Task: estimate the r²SCAN+rVV10 on rev-vdW-DF2 geometries result for an ordered monolayer of the amine C12H27N (R-NH2 → RNH2*, R = dodecyl) on unmodified tungsten (110) (molecular coverage 4.72 nm⁻², 1 per periodic cell) (remark: this kind of calculation missed its lab check; such changes were mostly too negative).
Answer: change in work function on coating -3.14 eV

Task: estimate the optB88-vdW on rev-vdW-DF2 geometries result for an ordered monolayer of the silanetriol C8H20O3Si (O-H* + R-Si(OH)3 → O-Si(OH)2R* + H2O, R = octyl) on α-cristobalite SiO2(101) slab with a single-silanol surface coverage of 4.9 per nm² (molecular coverage 2.45 nm⁻², 1 per periodic cell) (remark: this kind of calculation missed its lab check; such changes were mostly too negative; the silanes aren't cross-linked).
Answer: change in work function on coating (the step in the vacuum level, with no band bending) -0.03 eV

Task: estimate the rev-vdW-DF2 result for an ordered monolayer of the thiol C6H6S (R-SH → RS* + ½ H2, R = phenyl) on bare Pt(111) (5 molecules per nm², 2 per cell) (remark: this kind of calculation missed its lab check; such changes were mostly too negative).
Answer: change in work function on coating -2.47 eV

Q: What does BEEF-vdW on rev-vdW-DF2 geometries give for an ordered monolayer of the thiol C2H6S (R-SH → RS* + H*, R = ethyl, H* on a surface anion) on clean (001) surface of monoclinic HfO2 (molecular coverage 2.53 nm⁻², 2 per periodic cell) (remark: this kind of calculation missed its lab check; such changes were mostly too negative)?
A: The change in work function on coating (the step in the vacuum level, with no band bending) is -0.81 eV.

Task: estimate the BEEF-vdW on rev-vdW-DF2 geometries result for an ordered monolayer of the thiol C10H5F17S (R-SH → RS* + H*, R = 1H,1H,2H,2H-perfluorodecyl, H* on a surface anion) on TiO2(101) (anatase, clean surface) (molecular coverage 2.07 nm⁻², 2 per periodic cell) (remark: this kind of calculation missed its lab check; such changes were mostly too negative; protons moved, so the layer isn't quite the equation's product).
Answer: change in work function on coating (the step in the vacuum level, with no band bending) -0.24 eV

Q: What does BEEF-vdW on rev-vdW-DF2 geometries give for an ordered monolayer of the carboxylic acid C12H24O3 (R-COOH → RCOO* + ½ H2, R = 11-hydroxyundecyl) on unmodified molybdenum (110) (molecular coverage 3.58 nm⁻², 1 per periodic cell) (remark: this kind of calculation missed its lab check; such changes were mostly too negative; a carboxylate has bent over, and binds through its carbon too)?
A: The change in work function on coating is -0.63 eV.

Task: estimate the optB88-vdW on rev-vdW-DF2 geometries result for an ordered monolayer of the alkyne C8H6 (Ge-H* + R-C≡CH → Ge-CH=CHR*, R = phenyl) on Ge(100)-(2×1), with one H on each dimer atom (3.13 molecules per nm², 2 per cell) (remark: this kind of calculation missed its lab check; such changes were mostly too negative).
Answer: change in work function on coating (the step in the vacuum level, with no band bending) -0.79 eV

Q: What does r²SCAN+rVV10 on rev-vdW-DF2 geometries give for an ordered monolayer of the alkyne C20H38 (R-C≡CH → RCC* + ½ H2, R = octadecyl) on unmodified gold (111) (molecular coverage 4.58 nm⁻², 1 per periodic cell) (remark: this kind of calculation missed its lab check; such changes were mostly too negative; without the herringbone reconstruction)?
A: The change in work function on coating is -2.16 eV.